Calculated properties

When NH2N/Rh(211) is calculated with RPBE//rev-vdW-DF2 (remark: the same calculation in rev-vdW-DF2 missed its lab check), the formation energy referenced to gas-phase NH3 and H2 is 1.62 eV.
When a substitutional fluorine impurity (F_O) in amorphous In-Ga-Zn-O of composition In:Ga:Zn = 5:1:3 (site: O, original coordination: 2 Zn (1.91, 1.98 Å) + 2 In (2.29, 2.50 Å), Fermi level: CBM, reference states: ½F2 and ½O2) is calculated with r2SCAN (remark: a learned potential made the glass; not checked against measurements; one site in one model; includes a lasting rearrangement of the glass), the energy of formation for charge state +1 is -2.05 eV.
When interstitial chlorine in amorphous indium gallium zinc oxide (In:Ga:Zn = 1:1:4) (mean over sites, EF = Ec, versus ½Cl2) is calculated with HSE06 (relaxed in HSE06) (remark: a learned potential made the glass; not checked against measurements), the energy of formation for charge state -1 is -1.18 eV.
When SiFCH3/Ir(111) is calculated with RPBE//rev-vdW-DF2 (remark: the same calculation in rev-vdW-DF2 missed its lab check), the formation energy ΔEf with respect to gaseous CH4, SiH4, HF and H2 is -2.08 eV.
We ran rev-vdW-DF2 on Ti(NH)Br4 adsorbed on N/Ti-terminated TiN(100) (remark: this method missed its lab check) and found that its formation energy taking Ti(s), HBr(g), NH3(g) and H2(g) as the reference states is -8.38 eV.
When SiBr2Cl adsorbed on Si-terminated TaSi2(10-12) is calculated with optB88-vdW//rev-vdW-DF2 (remark: the same calculation in rev-vdW-DF2 missed its lab check; some starts fell apart, so it may be short-lived), the formation energy ΔEf with respect to gaseous HCl, SiH4, HBr and H2 is -3.47 eV.
When CH3NH/Mo(321) is calculated with RPBE//rev-vdW-DF2 (remark: the same calculation in rev-vdW-DF2 missed its lab check), the formation energy referenced to gas-phase CH4, NH3 and H2 is -0.11 eV.
When MoO2(NH3)Cl2 adsorbed on Mo/N-terminated β-Mo2N(001) is calculated with RPBE//rev-vdW-DF2 (remark: the same calculation in rev-vdW-DF2 missed its lab check), the formation energy referenced to solid Mo and gas-phase HCl, NH3, H2O and H2 is -5.02 eV.
When STHs (O-O peroxide defect, q = +2) in a-In-Zn-O (In/Zn = 5/1) (located within a few Å of an O atom contributing to the VBM, whose bonds were originally 1.87 and 1.88 Å to Zn and 2.07 Å to In, εF at the CBM, relative to the defect-free host) is calculated with r2SCAN (remark: a learned potential made the glass; not checked against measurements, and a related check on crystals missed; one site in one model; the holes would rather be in the valence band), the energy of formation for charge state +2 is 1.98 eV.
When interstitial fluorine in amorphous indium gallium zinc oxide (In:Ga:Zn = 1:3:6) (site of a twofold-coordinated fluoride anion at charge -1, F–Ga and F–Zn distances of 1.99 and 2.18 Å respectively, Fermi energy at the conduction band edge, with respect to ½F2) is calculated with DD-PBE0 (remark: a learned potential made the glass; not checked against measurements; one site in one model), the energy of formation for charge state -1 is -4.04 eV.
When interstitial O in amorphous In-Ga-Zn oxide (In:Ga:Zn = 10:1:1) (at a site where it rests at charge 0 as a peroxide ion, with O bonded to In at 2.28 Å, In at 2.28 Å, and O bonded to Ga at 1.92 Å, In at 2.23 Å, In at 2.60 Å, Fermi level at the conduction band minimum, against ½O2) is calculated with HSE06 (remark: a learned potential made the glass; not checked against measurements, and a related check on crystals missed; one site in one model; includes a lasting rearrangement of the glass), the energy of formation for charge state -2 is -0.23 eV.
We ran r2SCAN+rVV10//rev-vdW-DF2 on SiCH3 adsorbed on Si-terminated IrSi(011) (axes b < a < c) (remark: the same calculation in rev-vdW-DF2 missed its lab check) and found that its formation energy referenced to gas-phase CH4, SiH4 and H2 is -0.95 eV.
We ran rev-vdW-DF2 on CNH2(ads) on HfSi(210) (Si-term., b < c < a) (remark: this method missed its lab check) and found that its formation energy referenced to gas-phase CH4, NH3 and H2 is 1.18 eV.
When CC(O)O/Cu(111) is calculated with optB88-vdW//rev-vdW-DF2 (remark: the same calculation in rev-vdW-DF2 missed its lab check), the formation energy referenced to gas-phase CH4, H2O and H2 is 5.18 eV.
When SiH2Cl adsorbed on Si-terminated tetragonal MoSi2(112) is calculated with RPBE//rev-vdW-DF2 (remark: the same calculation in rev-vdW-DF2 missed its lab check; some starts fell apart, so it may be short-lived), the formation energy referenced to gas-phase SiH4, HCl and H2 is -1.16 eV.
We ran rev-vdW-DF2 on CHCHCCH2O/Ru(10-15) (remark: this method missed its lab check) and found that its formation energy referenced to gas-phase CH4, H2O and H2 is 2.90 eV.